DFT results

Ba2PbGeO6 (space group P4/mmm, no. 123) / optB86b-vdW / DOS near EF (about ±0.2 eV): 0.350 states/eV per atom
Zr2S3 (space group C2/m), -2.25% uniaxial strain along [100] / DFT (r2SCAN) / DOS near EF (about ±0.2 eV): 0.453 states/eV per atom / E(ε) − E(0): 4.063 meV per atom / σ (uniaxial, tension positive): -2.845 GPa
LiCoN (space group Pmn21, no. 31), (010)-plane biaxial strain: +4.5%, cell clamped out of plane / hybrid DFT (HSE06) / DOS near EF (about ±0.2 eV): 0.319 states/eV per atom
omega-Ti / WC (remark: doubtful: the average over energy may be far from the value at the Fermi level itself, and can even change the other way) / DOS near EF (about ±0.2 eV): 1.018 states/eV per atom
Pt4SiGe3 (space group Pm) / DFT (r2SCAN) / DOS near EF (about ±0.2 eV): 0.232 states/eV per atom
Pd2Si (space group P63/mmc, no. 194) / AM05 / DOS near EF (about ±0.2 eV): 0.451 states/eV per atom
Sr2PtCoSi2 (space group P-4m2), -0.8% biaxial strain in the (001) plane / hybrid DFT (HSE06) / DOS near EF (about ±0.2 eV): 0.244 states/eV per atom
CaIrPb2 (space group Cmcm, no. 63), -2% isotropic strain within the (001) plane / DFT (r2SCAN) / DOS near EF (about ±0.2 eV): 0.478 states/eV per atom / E(ε) − E(0): 4.540 meV per atom / mean in-plane stress (negative in compression): -1.526 GPa
V5Mn4Cu (space group P4/mmm), at 9 GPa / v2-sregTM / DOS near EF (about ±0.2 eV): 0.522 states/eV per atom
Hf2V3Rh (space group R-3m, no. 166), (0001)-plane biaxial strain: +1%, cell clamped out of plane / OFR2 / DOS near EF (about ±0.2 eV): 0.600 states/eV per atom
Ni2OCl2 (space group Fddd, no. 70), at the lattice parameters of Cu2OCl2 / DFT (PBEsol) / DOS near EF (about ±0.2 eV): 0.788 states/eV per atom
Hf6NiGa2 (space group P-62m, no. 189), -1.5% axial strain along [0001] at fixed cross-section / DFT (r2SCAN) / DOS near EF (about ±0.2 eV): 0.906 states/eV per atom / σ (uniaxial, tension positive): -3.375 GPa